{"compound": "CaIn₂Te₄", "space_group": "Cccm", "method": "DFT-r2SCAN", "hole conductivity effective mass (directional harmonic mean) [m_0]": 0.458}
{"compound": "Ba₂Ga₂Al₂Se₅S₃", "space_group": "P1", "method": "DFT-HSE06", "remark": "doubtful: it includes the strain energy of another functional's geometry", "BaGaAlS₄–BaGaAlSe₄ mixing energy (P4/nbm endmembers as reference) [meV atom⁻¹]": 5.109}
{"compound": "Si₃CO₈", "space_group": "C2", "method": "DFT-r2SCAN", "calculated band-gap energy [eV]": 6.74}
{"compound": "RbSnInCl₆", "space_group": "P312", "method": "DFT-PBEsol", "remark": "doubtful", "hole conductivity effective mass (directional harmonic mean) [m_0]": 6.649}
{"compound": "B5N3PAs", "space_group": "Imm2", "method": "DFT-r2SCAN", "average electron effective mass [m_0]": 0.34}
{"compound": "HfSc₃Ta₄Ga₄", "space_group": "I4mm", "system": "[100] axis strained uniaxially by -3%", "method": "r2SCAN+D3(BJ)-ATM", "DOS within ~0.4 eV of EF [states/eV per atom]": 0.660, "uniaxial stress σ (positive in tension) [GPa]": -8.555}
{"compound": "CaAu₂Sn₂", "space_group": "I4/mmm", "method": "HISS", "remark": "without LO-TO splitting", "top zone-centre optical mode [cm-1]": 203}
{"compound": "CaLaYAg", "space_group": "P4mm", "method": "DFT (LDA)", "cell volume per atom [Å³/atom]": 27.9}
{"compound": "chalcopyrite LiInTe₂", "system": "+2.4% (110) biaxial strain, out-of-plane dimension fixed", "method": "PBEsol+D3(BJ)", "total energy per atom referenced to zero strain [meV atom⁻¹]": 6.773, "mean in-plane stress σ∥ (positive = tensile) [GPa]": 1.540}
{"compound": "BeZnGe₂N₄", "space_group": "I-4", "method": "DFT-PBEsol", "lowest optical phonon frequency at Γ (imaginary shown as negative) [cm-1]": 197.3, "average electronic part of the relative permittivity": 5.704, "long-wavelength refractive index n∞ averaged over polarisation directions": 2.388, "birefringence Δn (ne − no)": 0.029}
{"compound": "SnSi₇", "space_group": "Pmm2", "system": "at the lattice parameters of GeSi₇", "method": "DFT-PBEsol", "remark": "doubtful: the gap is so narrow that the bands may be crossed or inverted", "calculated band-gap energy [eV]": 0.06}
{"compound": "AlB₃P₃As", "space_group": "Pm", "method": "PET-OMAD-S (machine-learned potential)", "bulk modulus K [GPa]": 125}